According to r²SCAN, BaLaTi2C5 (P4/mmm) has a N(E) within ~0.2 eV of E_F of 0.428 states/eV per atom, a polycrystalline shear modulus in the Voigt-Reuss-Hill approximation of 57.23 GPa, a modulus of elasticity (Hill average) of 148.4 GPa, an elastic constant C11 of 259.9 GPa, an elastic constant C12 of 51.30 GPa and an elastic constant C13 of 82.41 GPa. At the MACE-MPA-0 (machine-learned potential) level, Sc3Ta2N5O2 (I4/mmm) shows a heat of formation of -1.68 eV/atom.